Simulation summary

Au$_2$KCs$_3$P$_2$ (space group Pm); r2SCAN+D3(BJ)-ATM; mean atomic volume 32.9 Å³ per atom
Ga$_3$InBSb$_5$ (space group R3m); MACE-MPA-0 (machine-learned potential); mean atomic volume 28.6 Å³ per atom
Ba2SrMn2O8 (space group R-3m), -0.75% biaxial strain in the (0001) plane; HSE12; mean atomic volume 14.9 Å³ per atom
CdZn$_4$S$_2$Te$_3$ (space group Cm); PET-MAD-S 1.6 (machine-learned potential); mean atomic volume 25.9 Å³ per atom
Fe$_4$RuTa (space group F-43m); PBEsol; mean atomic volume 12.0 Å³ per atom
NbCrVC$_3$ (space group C2); HSE12s (remark: doubtful); mean atomic volume 9.7 Å³ per atom
Pb$_4$SSe$_3$ (space group R3m); LDA; mean atomic volume 34.2 Å³ per atom
AlBN2 (space group P-4m2), at 2.5 GPa; PBEsol; mean atomic volume 8.0 Å³ per atom
CdGaInO$_4$ (space group Imma); r²SCAN; mean atomic volume 12.6 Å³ per atom
HgAg$_2$Br$_2$I$_2$ (space group P1); AM05; mean atomic volume 34.9 Å³ per atom
WCsBr$_6$ (space group R-3m), (0001) plane strained biaxially by +1.5%; HSE06; mean atomic volume 38.5 Å³ per atom
In2AlGaTe4 (space group Cm, no. 8); HSE06; mean atomic volume 32.4 Å³ per atom